Simulation summary

Within LAK on r²SCAN geometries, a Ga atom (bonded to 5 O; 3.63 Å from the defect) at an O vacancy holding two H (charge 0; as two H on metals; the missing O was bonded to 3 Ga; nearest metals Ga at 1.9 Å, Ga at 2.0 Å, Ga at 2.1 Å, Ga at 3.7 Å and Ga at 3.9 Å) in amorphous In-Ga oxide (In:Ga = 1:5) (remark: such values missed their lab check; a learned potential made the glass) is found to have a quadrupole coupling C_Q of ⁷¹Ga of 12.4 MHz.

A Ga atom (bonded to 4 O at 1.83 to 1.88 Å) (the higher in coupling of 2 such) in Ga$_{2}$O$_{3}$ in the amorphous phase (defect-free, melt-quenched sample 6) was studied in HSE06 on r²SCAN geometries (remark: such values missed their lab check; a learned potential made the glass), where its quadrupole coupling C_Q of ⁷¹Ga equals 10.7 MHz.

A Ga atom (bonded to 4 O; 2.59 Å from the defect) at interstitial H (charge -1; as a hydroxyl; nearest metals Ga at 2.5 Å, Ga at 2.6 Å, In at 2.7 Å, In at 3.2 Å and Ga at 3.2 Å) in amorphous indium gallium oxide with an atomic In:Ga ratio of 1:2 was studied in r2SCAN (remark: such values missed their lab check; a learned potential made the glass; metals trap two of the electrons, and in HSE06 such forms are almost never as stable as charge +1), where its quadrupole coupling C_Q of ⁷¹Ga equals 17.1 MHz and its field-gradient asymmetry η equals 0.12.

A Ga atom (bonded to 4 O at 1.79 to 1.87 Å) (the lower in coupling of 2 such) in amorphous Ga-Zn oxide (Ga:Zn = 2:1) (defect-free, quenched sample 4) was studied in r2SCAN (remark: such values missed their lab check; a learned potential made the glass), where its quadrupole coupling C_Q of ⁷¹Ga equals 11.6 MHz and its field-gradient asymmetry η equals 0.85.

Within HSE06 on r²SCAN geometries, a Ga atom (bonded to 4 O at 1.82 to 1.89 Å) in amorphous gallium zinc oxide with an atomic Ga:Zn ratio of 5:1 (defect-free, melt-quenched sample 6) (remark: such values missed their lab check; a learned potential made the glass; the sign means little, as η is near 1) is found to have a quadrupole coupling C_Q of ⁷¹Ga of -14.6 MHz.

Within r2SCAN, a Ga atom (bonded to 4 O at 1.84 to 1.90 Å) in amorphous indium gallium oxide with an atomic In:Ga ratio of 2:1 (defect-free, melt-quenched sample 5) (remark: such values missed their lab check; a learned potential made the glass) is found to have a quadrupole coupling C_Q of ⁷¹Ga of 15.9 MHz and a field-gradient asymmetry η of 0.60.

A Ga atom (bonded to 4 O; to 5 O without the defect; 2.92 Å from the defect) at an O vacancy holding two H (charge +2; as one H on metal and a hydroxyl; the missing O was bonded to 1 In, 1 Ga and 1 Zn; nearest metals Ga at 2.0 Å, In at 2.2 Å, Zn at 2.2 Å, Ga at 3.2 Å and Ga at 3.8 Å) in amorphous In-Ga-Zn oxide (In:Ga:Zn = 1:4:1) was studied in r2SCAN (remark: such values missed their lab check; a learned potential made the glass), where its quadrupole coupling C_Q of ⁷¹Ga equals 33.8 MHz and its field-gradient asymmetry η equals 0.41.

Within LAK on r²SCAN geometries, a Ga atom (bonded to 4 O; 2.83 Å from the defect) at an O vacancy holding one H (charge +1; as H on metal; the missing O was bonded to 3 In; nearest metals In at 2.2 Å, In at 2.5 Å, In at 2.6 Å, In at 2.8 Å and Ga at 3.0 Å) in amorphous In-Ga oxide (In:Ga = 3:1) (remark: such values missed their lab check; a learned potential made the glass) is found to have a quadrupole coupling C_Q of ⁷¹Ga of -8.0 MHz.

A Ga atom (bonded to 4 O; to 5 O without the defect; 3.47 Å from the defect) at an O vacancy holding one H (charge -1; as H on metal; the missing O was bonded to 3 In and 1 Zn; nearest metals In at 2.1 Å, In at 2.1 Å, In at 2.4 Å, Zn at 2.4 Å and Zn at 3.0 Å) in InGaZnO$_{4}$ in the amorphous phase was studied in LAK on r²SCAN geometries (remark: such values missed their lab check; a learned potential made the glass; it may ionize in a larger cell; metals trap two of the electrons, and in HSE06 such forms are almost never as stable as charge +1), where its quadrupole coupling C_Q of ⁷¹Ga equals -24.8 MHz.

A Ga atom (bonded to 5 O at 1.86 to 2.30 Å) in amorphous multicomponent oxide with In, Ga and Zn cations in a mole ratio of 3:2:1 (defect-free, melt-quenched sample 3) was studied in r2SCAN (remark: such values missed their lab check; a learned potential made the glass), where its quadrupole coupling C_Q of ⁷¹Ga equals 12.1 MHz and its field-gradient asymmetry η equals 0.88.

Within r2SCAN, a Ga atom (bonded to 4 O at 1.79 to 1.88 Å) in amorphous gallium zinc oxide with an atomic Ga:Zn ratio of 1:1 (defect-free, melt-quenched sample 6) (remark: such values missed their lab check; a learned potential made the glass) is found to have a quadrupole coupling C_Q of ⁷¹Ga of -19.6 MHz and a field-gradient asymmetry η of 0.70.